When an S atom (in CH3S; bonded to C, and to 2 Hf of the surface; accepting an H bond from O) of reacted MeSH (split into CH3S (on Hf) and H (on O)) on bare monoclinic HfO2(-111) (coverage 0.76 per nm²) is calculated with HSE06 ΔSCF on r2SCAN+rVV10 geometries (remark: not checked against measurements; other products may be lower), the core-level S 2p3/2 binding-energy shift (relative to S bonded to H and C in gaseous MeSH) is -2.67 eV.
When Pt_Mg in MgO (charge -1, spin 1/2, about D4h symmetry, nucleus: Mg with 6 O at 1.99 to 2.12 Å, 4.23 Å from the atom with the most spin, mean of 4 alike) is calculated with r2SCAN on HSE06 geometries (remark: the isotropic part lacks core polarization), the isotropic part of the ²⁵Mg hyperfine tensor is -4.54 MHz and the axial component b of the ²⁵Mg hyperfine tensor (A_∥ = A_iso + 2b) is -0.39 MHz.
We ran ωB97X-D3(BJ) on gaseous SeH(hmds) (name: (bis(trimethylsilyl)amido)hydridoselenium) and found that its Se Hirshfeld charge is 0.10 e, its Hirshfeld charge of the lone H atom attached to the central Se atom is 0.04 e and its Hirshfeld partial charge on the hexamethyldisilazido ligand is -0.14 e.
When defective BaTiO3 in the perovskite structure with 1 O vacancy and 1 Ti-site Mg per 8 f.u. (lowest arrangement found, stress-free, space group Cm, pseudocubic axes a ≤ b ≤ c, single domain at 0 K and fixed strain) is calculated with r2SCAN+rVV10 with PBEsol's Born charges and ε∞ (remark: this method missed its lab check; the cell is polar, so this may be a frozen ferroelectric's response), the minimum principal static relative permittivity is 28.6, the middle eigenvalue of the static dielectric tensor is 78.3 and the largest principal static dielectric constant is 98.9.